With HSE06, we obtain for In4AlSb5 (I-4m2) a theoretical smallest valence-to-conduction band gap at the same k-point of 0.629 eV.
Calculations on Mg3Al2Se6 (R3) with B3PW91 yield a V/N of 26.7 Å^3/atom.
Calculations on InAl4Sb5 (Cm) with PBEsol yield a compression modulus of 51 GPa.
With r2SCAN, we obtain for ordered GaP$_{0.75}$As$_{0.25}$ (Amm2) a lowest q = 0 optical phonon frequency ν$_{opt}$ (minus sign if imaginary) of 72.81 cm^-1, a direction-averaged lattice contribution to the thermal conductivity at 300 K of 46.49 W/(m K) and an orientation-averaged phonon thermal conductivity at 300 K for isotopically pure material of 48.23 W/(m K).